Calculated properties

Calculations on a surface Hf atom (bonded to 6 O, and to C of the adsorbate; 1.6 Å below the adsorbate-free surface's top heavy atom) beside the adsorbed product of the step Ni(CO)4 → Ni(CO)3* + CO on hydroxylated (-111) surface of monoclinic HfO2 with 2.3 terminal and 2.3 bridging OH groups per nm² (surface coverage 0.76 nm⁻²) with PBEsol ΔSCF on r²SCAN+rVV10 geometries (remark: its lab check passed, but had no case like this; the product may have lower forms; less sure, as electrons probably drifted into a level that the hole pulls down; less sure for a transition metal in a compound) yield a Hf 4f7/2 chemical shift referenced to the substrate's own Hf 4f7/2 line of 0.14 eV.